Calculated properties

crystal	symmetry	method	net spin moment [Bohr magnetons per atom]
NiAgGe2O6	C2/c, #15	PBE+U	0.00
Mn2LiF7	C2/c, #15	r²SCAN	0.80